Simulation summary

LuBi(BO3)2 (R-3)
functional: r2SCAN shifted to the HSE06 gap
direct absorption onset at α = 1 μm⁻¹: 5.38 eV
calculated absorption edge offset above Eg: 0.13 eV
direct absorption onset at α = 10 μm⁻¹: 5.50 eV
absorption coefficient at 589 nm from direct transitions: 0.00 per μm
ideal solar cell efficiency η (thickness L = 0.5 μm, direct absorption): 0.0 %

ordered Na₂Se₀.₅S₀.₅ (P4/mmm)
functional: r2SCAN shifted to the HSE06 gap
direct absorption onset at α = 1 μm⁻¹: 3.22 eV
calculated absorption edge offset above Eg: 0.02 eV
direct absorption onset at α = 10 μm⁻¹: 4.03 eV
absorption coefficient at 589 nm from direct transitions: 0.00 per μm
ideal solar cell efficiency η (thickness L = 0.5 μm, direct absorption): 2.7 %

ZnCoGe₂O₆ (P2₁/c)
functional: r2SCAN+U shifted to the HSE06 gap
direct absorption onset at α = 1 μm⁻¹: 4.04 eV
calculated absorption edge offset above Eg: 0.97 eV
direct absorption onset at α = 10 μm⁻¹: 5.08 eV
absorption coefficient at 589 nm from direct transitions: 0.00 per μm
ideal solar cell efficiency η (thickness L = 0.5 μm, direct absorption): 0.5 %

C₈H₁₂NO₅PS₂ (P2₁/m)
functional: r2SCAN+rVV10 shifted to the HSE06 gap
direct absorption onset at α = 1 μm⁻¹: 5.30 eV
calculated absorption edge offset above Eg: 0.03 eV
direct absorption onset at α = 10 μm⁻¹: 5.38 eV
absorption coefficient at 589 nm from direct transitions: 0.00 per μm
ideal solar cell efficiency η (thickness L = 0.5 μm, direct absorption): 0.0 %

SrBiMnSbO6 (Pc)
functional: r2SCAN+U shifted to the HSE06 gap
direct absorption onset at α = 1 μm⁻¹: 3.90 eV
calculated absorption edge offset above Eg: 0.19 eV
direct absorption onset at α = 10 μm⁻¹: 4.18 eV
absorption coefficient at 589 nm from direct transitions: 0.00 per μm
ideal solar cell efficiency η (thickness L = 0.5 μm, direct absorption): 0.1 %

stranskiite (CuZn₂(AsO₄)₂)
functional: r2SCAN shifted to the HSE06 gap
direct absorption onset at α = 1 μm⁻¹: 4.10 eV
calculated absorption edge offset above Eg: 0.02 eV
direct absorption onset at α = 10 μm⁻¹: 4.85 eV
absorption coefficient at 589 nm from direct transitions: 0.00 per μm
ideal solar cell efficiency η (thickness L = 0.5 μm, direct absorption): 0.0 %

Ca2CuWO6 (P21/c)
functional: r2SCAN shifted to the HSE06 gap
direct absorption onset at α = 1 μm⁻¹: 3.37 eV
calculated absorption edge offset above Eg: 0.50 eV
direct absorption onset at α = 10 μm⁻¹: 3.39 eV
absorption coefficient at 589 nm from direct transitions: 0.00 per μm
ideal solar cell efficiency η (thickness L = 0.5 μm, direct absorption): 1.4 %

C₁₀H₂₈Cl₂N₂O₂S₂ (P1̄)
functional: r2SCAN+rVV10 shifted to the HSE06 gap
direct absorption onset at α = 1 μm⁻¹: 6.21 eV
calculated absorption edge offset above Eg: 0.09 eV
direct absorption onset at α = 10 μm⁻¹: 6.76 eV
absorption coefficient at 589 nm from direct transitions: 0.00 per μm
ideal solar cell efficiency η (thickness L = 0.5 μm, direct absorption): 0.0 %

K₂Li₂PbO₄ (C2/m)
functional: r2SCAN shifted to the HSE06 gap
direct absorption onset at α = 1 μm⁻¹: 3.29 eV
calculated absorption edge offset above Eg: 0.27 eV
direct absorption onset at α = 10 μm⁻¹: 3.74 eV
absorption coefficient at 589 nm from direct transitions: 0.00 per μm
ideal solar cell efficiency η (thickness L = 0.5 μm, direct absorption): 2.2 %

CsBa2I5 (Immm)
functional: r2SCAN+rVV10 shifted to the HSE06 gap
direct absorption onset at α = 1 μm⁻¹: 4.45 eV
calculated absorption edge offset above Eg: 0.38 eV
direct absorption onset at α = 10 μm⁻¹: 5.18 eV
absorption coefficient at 589 nm from direct transitions: 0.00 per μm
ideal solar cell efficiency η (thickness L = 0.5 μm, direct absorption): 0.0 %

MgPoO₃ (Pnma)
functional: r2SCAN shifted to the HSE06 gap+SOC
direct absorption onset at α = 1 μm⁻¹: 3.68 eV
calculated absorption edge offset above Eg: 0.08 eV
direct absorption onset at α = 10 μm⁻¹: 3.79 eV
absorption coefficient at 589 nm from direct transitions: 0.00 per μm
ideal solar cell efficiency η (thickness L = 0.5 μm, direct absorption): 0.6 %

Li₂UCl₆ (P3̄1m)
functional: r2SCAN+U shifted to the HSE06 gap
direct absorption onset at α = 1 μm⁻¹: 3.36 eV
calculated absorption edge offset above Eg: 0.15 eV
direct absorption onset at α = 10 μm⁻¹: 5.05 eV
absorption coefficient at 589 nm from direct transitions: 0.00 per μm
ideal solar cell efficiency η (thickness L = 0.5 μm, direct absorption): 0.7 %

YTi₂TaO₈ (C2/m)
functional: r2SCAN shifted to the HSE06 gap
direct absorption onset at α = 1 μm⁻¹: 4.38 eV
calculated absorption edge offset above Eg: 0.42 eV
direct absorption onset at α = 10 μm⁻¹: 4.81 eV
absorption coefficient at 589 nm from direct transitions: 0.00 per μm
ideal solar cell efficiency η (thickness L = 0.5 μm, direct absorption): 0.0 %

C₆H₂O₂F₄ (P2₁/c)
functional: r2SCAN+rVV10 shifted to the HSE06 gap
direct absorption onset at α = 1 μm⁻¹: 5.54 eV
calculated absorption edge offset above Eg: 1.27 eV
direct absorption onset at α = 10 μm⁻¹: 5.58 eV
absorption coefficient at 589 nm from direct transitions: 0.00 per μm
ideal solar cell efficiency η (thickness L = 0.5 μm, direct absorption): 0.0 %

InSe2O5F (C2221)
functional: r2SCAN shifted to the HSE06 gap
direct absorption onset at α = 1 μm⁻¹: 5.03 eV
calculated absorption edge offset above Eg: 0.24 eV
direct absorption onset at α = 10 μm⁻¹: 5.12 eV
absorption coefficient at 589 nm from direct transitions: 0.00 per μm
ideal solar cell efficiency η (thickness L = 0.5 μm, direct absorption): 0.0 %

Rb₂NaMnF₆ (I4/mmm)
functional: r2SCAN+U shifted to the HSE06 gap
direct absorption onset at α = 1 μm⁻¹: 3.60 eV
calculated absorption edge offset above Eg: 0.08 eV
direct absorption onset at α = 10 μm⁻¹: 6.95 eV
absorption coefficient at 589 nm from direct transitions: 0.00 per μm
ideal solar cell efficiency η (thickness L = 0.5 μm, direct absorption): 0.7 %